crystal, symmetry, case, functional, remark, result
Pb3GeS4, P4/mmm, -, DFT (LDA), -, Voigt–Reuss–Hill shear modulus 37.97 GPa; Hill-averaged Young's modulus 95.76 GPa; C11 118.1 GPa; C12 71.23 GPa; C13 14.83 GPa; C33 162.8 GPa
Sr2PdMgO4, P4/mmm, -, DFT (LDA), -, enthalpy of formation -2.08 eV atom⁻¹
Cu4NaSe3, #123, -, PET-OMAD-S (machine-learned potential), -, enthalpy of formation -0.29 eV atom⁻¹
MgO5Zn4, #160, -, DFT (PBEsol), -, me* 0.17 mₑ
VZrSe4, -, sheet, DFT (PBEsol), -, calculated Eg 0.00 eV
F4K2Pt, #139, -, MACE-MPA-0 (machine-learned potential), without LO-TO splitting, highest optical phonon frequency at Γ 386 cm-1
NbO6Pb2Zr, #25, -, SevenNet-0 (machine-learned potential), without LO-TO splitting, highest optical phonon frequency at Γ 588 cm-1
MoS2, -, two-dimensional (2D) nanosheet, DFT (PBE), -, cell length a 3.182 Å; unit-cell parameter b 5.723 Å; mean NN distance 2.418 Å; z_max − z_min of the atomic positions 3.463 Å